First-principles data

Within PBEsol, MgGaAl14 in R-3m (remark: doubtful: it includes the strain energy of another functional's geometry) is found to have an energy of mixing from MgAl7 and GaAl7 in the R-3m structure of 0.506 meV/atom.